[r2SCAN] triclinic CuCoSe6 (P-1): magnitude of the Co quadrupole coupling constant = 22.3 MHz, highest NQR transition frequency for Co = 4.54 MHz
[HSE06] monoclinic Mn3Cl7F (Cm): theoretical VBM–CBM gap = 1.0 eV
[r2SCAN+rVV10] triclinic C22H24S2 (P-1): average electron effective mass = 8.70 m_e
[r2SCAN+rVV10] orthorhombic CsGdMnTe3 (Cmcm): avg. Bader vol. (Cs) = 39.3 Å3, avg. Bader vol. (Gd) = 18.7 Å3, avg. Bader vol. (Mn) = 16.2 Å3, avg. Bader vol. (Te) = 48.3 Å3
[r2SCAN] La6CoIr2Au (R3): C15 = 4.6 GPa
[r2SCAN] tetragonal V3CoNi12 (P4/mmm): μ0M = 0.11 T, DOS spin polarization at EF = -84 %
[r2SCAN+rVV10] orthorhombic Ba4AuSe3 (Pmmm): density of electronic states at εF = 0.52 per eV per atom
[r2SCAN shifted to the HSE06 gap] Mg3PtO2(BO3)2 (C2/m): long-wavelength index of refraction = 1.93, ion-clamped dielectric constant = 3.72, refractive index at a wavelength of 589 nm = 1.98, optical birefringence (λ → ∞) = 0.096, birefringence at 589 nm = 0.110, Abbe number = 25